DFT results

Li2CdUCl8 in P2/m; r2SCAN+U shifted to the HSE06 gap; refractive index at 589 nm for light polarized at 38° to a 1.78; index of refraction for b-polarized light (589 nm) 1.82; RI at 589 nm (42° from the c axis) 1.85
Fe3VSb2(PO4)6 in P1; r2SCAN+U shifted to the HSE06 gap; refractive index at 589 nm for light polarized at 57° to a 1.84; real part of the refractive index at 589 nm with the electric field 27° off the b axis 1.85; n(589 nm, E ⊥ ab) 1.94
CsGaBr3 in P21/c; r2SCAN+rVV10 shifted to the HSE06 gap; index of refraction for b-polarized light (589 nm) 1.84; refractive index (589 nm, nearly ⊥ bc plane) 1.85; RI at 589 nm (6° from the c axis) 1.86
C3H9NOSi in P2_1/c; r2SCAN+rVV10 shifted to the HSE06 gap; RI at 589 nm (16° from the c axis) 1.56; index of refraction for b-polarized light (589 nm) 1.63; refractive index at 589 nm for light polarized at 13° to a 1.69
Sc3Np(BO3)4 in C2; r2SCAN shifted to the HSE06 gap; refractive index at 589 nm for light polarized at 45° to a 1.78; RI at 589 nm (24° from the c axis) 1.84; index of refraction for b-polarized light (589 nm) 1.85
Fe2InSnO6 in P1; r2SCAN+U shifted to the HSE06 gap; RI at 589 nm (28° from the c axis) 2.27; real part of the refractive index at 589 nm with the electric field 20° off the b axis 2.32; refractive index at 589 nm for light polarized at 43° to a 2.33
Sb2TeS2 in R3m; r2SCAN shifted to the HSE06 gap with spin–orbit coupling; refractive index at 589 nm (E ⊥ c) 5.70; refractive index at 589 nm for light polarized along c 5.16
RbLiLa2Se4 in Cmcm; r2SCAN+rVV10 shifted to the HSE06 gap; refractive index na at 589 nm 2.52; index of refraction for b-polarized light (589 nm) 2.45; refractive index at 589 nm for light polarized along c 2.49
K3InP2 in Ibam; r2SCAN+rVV10 shifted to the HSE06 gap; refractive index na at 589 nm 2.86; index of refraction for b-polarized light (589 nm) 2.90; refractive index at 589 nm for light polarized along c 2.97
ordered MoTe1.5Se0.5 in P3m1; r2SCAN+rVV10 shifted to the HSE06 gap; refractive index at 589 nm (E ⊥ c) 5.57; refractive index at 589 nm for light polarized along c 4.11
NaTlB2Br8 in R-3; r2SCAN+rVV10 shifted to the HSE06 gap; refractive index at 589 nm (E ⊥ c) 1.96; refractive index at 589 nm for light polarized along c 1.95
AuF2 in I4/mcm; r2SCAN shifted to the HSE06 gap; refractive index at 589 nm (E ⊥ c) 2.90; refractive index at 589 nm for light polarized along c 3.48
Ca3ZnMnO6 in R-3c; r2SCAN+U shifted to the HSE06 gap; refractive index at 589 nm (E ⊥ c) 2.08; refractive index at 589 nm for light polarized along c 2.16
Li2CaThTe4 in P2/m; r2SCAN+rVV10 shifted to the HSE06 gap; refractive index at 589 nm for light polarized at 52° to a 3.03; RI at 589 nm (32° from the c axis) 3.14; index of refraction for b-polarized light (589 nm) 3.15
LaSe2 in P4bm; r2SCAN+rVV10 shifted to the HSE06 gap; refractive index at 589 nm (E ⊥ c) 3.03; refractive index at 589 nm for light polarized along c 3.10
RaBe2Si2O7 in Pmn2_1; r2SCAN shifted to the HSE06 gap; refractive index na at 589 nm 1.69; index of refraction for b-polarized light (589 nm) 1.70; refractive index at 589 nm for light polarized along c 1.70
MnIn2F4 in I4/mmm; r2SCAN+U shifted to the HSE06 gap; refractive index at 589 nm (E ⊥ c) 2.10; refractive index at 589 nm for light polarized along c 2.09
Li2YScS4 in P2/m; r2SCAN shifted to the HSE06 gap; n(589 nm) for E ⊥ bc 2.42; refractive index at 589 nm for light polarized along c 2.57; index of refraction for b-polarized light (589 nm) 2.57
BiMnTeO6 in P2_1/c; r2SCAN+U shifted to the HSE06 gap; n(589 nm) nearly ⊥ ab 2.17; index of refraction for b-polarized light (589 nm) 2.21; refractive index at 589 nm for light polarized at 4° to a 2.26
ordered Cs0.5K0.5Au in Amm2; r2SCAN shifted to the HSE06 gap; refractive index na at 589 nm 3.25; index of refraction for b-polarized light (589 nm) 2.95; refractive index at 589 nm for light polarized along c 2.59
Tl2NiCl5 in P4/mmm; r2SCAN+U+rVV10 shifted to the HSE06 gap; refractive index at 589 nm (E ⊥ c) 2.28; refractive index at 589 nm for light polarized along c 2.18
Ba2CaBi2 in Cmc2_1; r2SCAN shifted to the HSE06 gap with spin–orbit coupling; refractive index na at 589 nm 3.38; index of refraction for b-polarized light (589 nm) 3.90; refractive index at 589 nm for light polarized along c 3.81
V2MoO8 in C2/m; r2SCAN shifted to the HSE06 gap; RI at 589 nm (20° from the c axis) 2.95; refractive index at 589 nm for light polarized at 21° to a 3.01; index of refraction for b-polarized light (589 nm) 3.19
MgB2H6 in P1; r2SCAN shifted to the HSE06 gap; refractive index at 589 nm for light polarized at 44° to a 1.47; refractive index at 589 nm for light polarized at 47° to a 1.48; RI at 589 nm (37° from the c axis) 1.49